Computed values

CdZn7O8 (space group Amm2), on the lattice of MgZn7O8 by r²SCAN -> computed energy gap 0.92 eV